Simulation summary

Pd1 S1 Se1(100) surface in Pca21, 11.4-Å-thick slab | DFT (PBEsol) | mean distance to the nearest neighbour 2.267 Å | distance between the film's outermost nuclei 9.645 Å | shortest distance between two atoms 2.209 Å
Li3 O6 Sb1 Zn2(010) surface in C2/m, 9.0-Å-thick slab | DFT-LDA | mean distance to the nearest neighbour 1.980 Å | distance between the film's outermost nuclei 7.250 Å | shortest distance between two atoms 1.907 Å